When the (110) surface of Y5ScAl4 in P4/mmm (10.1 Å film) is calculated with DFT-PBEsol, the E_surf is 1.22 J/m^2. We ran DFT-r2SCAN on a (10-10) slab of rhombohedral lithium indium selenide (LiInSe2) in R-3m, #166 (6.7 Å slab) (remark: doubtful: it includes the strain energy of another functional's geometry) and found that its E_surf is 0.45 J/m^2. When the tetragonal AuLa2Ge(110) surface in P4/mmm, #123 (10.3 Å slab) is calculated with MACE-MPA-0 (machine-learned potential), the E_surf is 0.64 J/m^2. When the monoclinic PbAgAsS3(001) surface in P21/c, #14 (10.9 Å slab) is calculated with rev-vdW-DF2 (remark: doubtful: it includes the strain energy of another functional's geometry), the E_surf is 0.39 J/m^2. We ran DFT (LDA) on the monoclinic Ga2InSc2N5(100) surface in C2/m, #12 (10.4 Å slab) (remark: doubtful: it includes the strain energy of another functional's geometry) and found that its E_surf is 1.70 J/m^2. We ran MS-B86bl on the (001) surface of Pt2Ni in I41/amd (22.8 Å film) (remark: doubtful: it includes the strain energy of another functional's geometry) and found that its E_surf is 2.72 J/m^2. We ran DFT-r2SCAN on the monoclinic ZnCdSSe(010) surface in Pm, #6 (18.1 Å slab) and found that its E_surf is 0.34 J/m^2. We ran DFT-PBEsol on the hexagonal GaHf2N(10-10) surface in P63/mmc, #194 (13.8 Å slab) and found that its E_surf is 2.57 J/m^2. We ran DFT (LDA) on the orthorhombic ZnHgBeTe3(010) surface in Imm2, #44 (6.4 Å slab) (remark: doubtful: it includes the strain energy of another functional's geometry) and found that its E_surf is 0.49 J/m^2. When the hexagonal Al3AuIr2Zr3(10-10) surface in P-62m, #189 (18.9 Å slab) is calculated with DFT-HSE06 (remark: doubtful: it includes the strain energy of another functional's geometry), the E_surf is 2.27 J/m^2. When the tetragonal VGeO4(110) surface in I41md, #109 (6.6 Å slab) is calculated with WC (remark: doubtful: it includes the strain energy of another functional's geometry), the E_surf is 0.98 J/m^2. We ran vdW-DF2 on the orthorhombic Al5Ni2Co2Ru(010) surface in Amm2, #38 (6.0 Å slab) (remark: doubtful: it includes the strain energy of another functional's geometry) and found that its E_surf is 1.46 J/m^2. When the (10-10) surface of SrAu6Si in R-3m (9.7 Å film) is calculated with DFT-PBEsol, the E_surf is 0.64 J/m^2. We ran PET-MAD-S 1.6 (machine-learned potential) on the trigonal AlInSrGe2(11-20) surface in P3m1, #156 (8.7 Å slab) and found that its E_surf is 0.77 J/m^2. We ran PET-MAD-S 1.6 (machine-learned potential) on the rhombohedral V3ZrC4(11-20) surface in R-3m, #166 (4.5 Å slab) and found that its E_surf is 3.39 J/m^2. When the monoclinic Ga2CoMg(010) surface in P21/c, #14 (3.6 Å slab) is calculated with TM (remark: doubtful: it includes the strain energy of another functional's geometry), the E_surf is 1.59 J/m^2. We ran r2SCAN+SOC on the cubic SnCu3(111) surface in Pm-3m, #221 (6.6 Å slab) and found that its E_surf is 0.81 J/m^2. When a (10-10) slab of hexagonal dihafnium silicide (Hf2Si) in P-62m, #189 (12.5 Å slab) is calculated with r2SCAN+SOC, the E_surf is 2.28 J/m^2. We ran PET-OMAD-S (machine-learned potential) on the cubic NbNa3Se4(001) surface in I-43m, #217 (7.4 Å slab) and found that its E_surf is 0.20 J/m^2. We ran DFT-PBEsol on the rhombohedral Al2W3Ti3(10-10) surface in R32, #155 (10.2 Å slab) and found that its E_surf is 2.44 J/m^2. We ran DFT-PBEsol on the hexagonal InPtSr(10-10) surface in P-62m, #189 (6.6 Å slab) and found that its E_surf is 0.84 J/m^2. We ran r2SCAN+D3(BJ) on the tetragonal AgAuZr4(110) surface in P4/mmm, #123 (4.6 Å slab) and found that its E_surf is 1.99 J/m^2. We ran SevenNet-l3i5 (machine-learned potential) on the (10-10) surface of HfZr2Co3 in P-3m1 (11.5 Å film) and found that its E_surf is 1.36 J/m^2. We ran DFT-HSE06 on the (100) surface of HfCo2Al5 in I4/mmm (9.8 Å film) (remark: doubtful: it includes the strain energy of another functional's geometry) and found that its E_surf is 2.31 J/m^2.